Computed values

DFT (PBEsol) gives the band of the bend of CH bonded to two C and Hf (the 6th highest in wavenumber of 6 such; 6 modes per cell) at the reacting site before the step O-Hf(C5H5)2Cl* + H2O → O-Hf(C5H5)2(OH)* + HCl (earlier: HfCp2Cl2 binds at O-H and loses Cl as HCl) on α-cristobalite SiO2(101) with 4.9 single silanols per nm² (1.6 nm² cell) (remark: not checked against measurements; rough, from few k-points) an infrared intensity per cell, sum of the two in-plane polarizations of 390 km/mol.

DFT (PBEsol) gives the band of the skeletal bend at CH bonded to two C (the 3rd highest in wavenumber of 4 such; one mode per cell) at the reacting site after the step O-H* + SiPh(OMe)3 → O-SiPh(OMe)2* + MeOH on hydroxylated (0001) surface of α-Al2O3 at a bridging OH coverage of 15.3 nm⁻² (lateral cell size 1.4 nm²) (remark: not checked against measurements; the product may have lower forms; rough, from few k-points) an infrared intensity per cell, sum of the two in-plane polarizations of 4.8 km/mol.

rev-vdW-DF2 gives the band of the rock of CH3 bonded to N (mixed with the antisymmetric N-C stretch of CH3 bonded to N; the 2nd highest in wavenumber of 3 such; 2 modes per cell) at the reacting site after the step N-H* + HfCp(NMe2)3 → N-Hf(C5H5)(NMe2)2* + HNMe2 on β-Si3N4(0001) with NH2 and NH coverages of 6.0 and 6.0 nm⁻² (lateral cell size 1.5 nm²) (remark: not checked against measurements; the product may have lower forms) an infrared band strength per cell for out-of-plane polarisation of 3.7 km/mol.

DFT (PBEsol) predicts that the band of the Ge-B stretch of BH2 bonded to Ge and Si (mixed with the Si-B stretch of BH2 bonded to Ge and Si; one mode per cell) at the reacting site after the step B2H6(g) → BH3* + BH3(g) (at the two atoms of one dimer (bare Si and bare Ge)) on Si(001)-(2×1) slab with the remaining surface sites passivated by hydrogen (lateral cell size 2.4 nm²) (remark: not checked against measurements; the product may have lower forms; rough, from few k-points) has an infrared intensity per cell, sum of the two in-plane polarizations of 0.7 km/mol.

rev-vdW-DF2 predicts that the band of the antisymmetric deformation of CH3 bonded to N (the lower in wavenumber of 2 such; 2 modes per cell) at the reacting site before the step NMe2* → NMe* + CH3* (earlier: NMe2 is adsorbed alone) on clean Ru(0001) surface (lateral cell size 1.0 nm²) (remark: not checked against measurements) has an infrared band strength per cell for out-of-plane polarisation of 0.0 km/mol.